Calculated properties

CaIn₂Te₄ (I422) (biaxially strained by -4.5% in the (001) plane) was studied in r²SCAN, where its calculated lowest direct bandgap equals 1.100 eV.
Within WC, SrTe₃Zn₂ (P-3m1) is found to have a N(E) within ~0.2 eV of E_F of 0.255 states/eV per atom.
Hg₂PbTe₄Zn (R3m) was studied in optPBE-vdW, where its N(E) within ~0.2 eV of E_F equals 0.389 states/eV per atom.
Within BLYP, AgRh₇ (Fm-3m) is found to have a ΔH_f of 0.1 eV/atom.
TaFeCo4 (F-43m) was studied in SCAN+rVV10, where its net magnetization equals 1.4 μB per atom.
CdZn4O5 (I4/mmm) (-2% biaxial strain in the (001) plane) was studied in GGA-PBEsol, where its calculated band gap E_g equals 0.0 eV.
As₂CuHgLu (P3m1) was studied in PET-MAD-S 1.6 (machine-learned potential) (remark: without LO-TO splitting), where its highest phonon wavenumber at q = 0 (without LO–TO splitting) equals 202 cm⁻¹.
Within HSE, Pb₆S₂SeTe₃ (Pmmm) is found to have a lattice parameter a of 4.451 Å, a unit cell dimension b of 6.324 Å, a unit-cell parameter c of 13.36 Å, a theoretical density of 7.811 g/cm³, an average nearest-neighbour interatomic distance of 3.133 Å and a shortest Pb nearest-neighbour distance of 3.105 Å.
Within r²SCAN, GeInP (R3m) is found to have a ΔH_f of 0.1 eV/atom.
Within GGA-PBEsol, BiIn₂PbZr₁₂ (Fm-3) is found to have a V/N of 22 Å3/atom.
C₆F₄I₂ (P2₁/c) (biaxially strained by +1% in the (001) plane) was studied in HSE06+D3, where its maximum distance from F to its first-shell neighbors equals 1.338 Å.
Within DD-PBE0, AlAsB₂N₂ (Fmm2) is found to have a calculated band gap E_g of 1.6 eV.
Within WC, FeMnPb₂ (P4/mmm) is found to have a N(E) within ~0.2 eV of E_F of 0.961 states/eV per atom, an avg. Fermi velocity v_F of 3.302 10⁵ m/s, a spin polarisation near the Fermi level of -56.89 % and a highest spin magnetic moment among all atomic sites of 3.455 μ_B.
Within MS-PBEl, CMoN₃Zr₃ (P4/mmm) is found to have a V/N of 12 Å3/atom.
Within GGA-PBEsol, Mo2ZnO4 (Fd-3m) is found to have a V/N of 11 Å3/atom.
Cu₂GaMn (Fm-3m) (I4/mmm before relaxation) was studied in WC, where its N(E) within ~0.2 eV of E_F equals 0.337 states/eV per atom, its avg. Fermi velocity v_F equals 7.412 10⁵ m/s, its spin polarisation near the Fermi level equals -0.07 % and its highest spin magnetic moment among all atomic sites equals 3.438 μ_B.